Simulation summary

Crystal, Space group, Case, Functional, Remark, Theoretical largest Eg near the Fermi energy [eV]
Cs2LiTlCl6, #225, "lead at the lithium position (Pb_{Li}), 1 out of 4", HSE06 hybrid DFT, doubtful, 2.294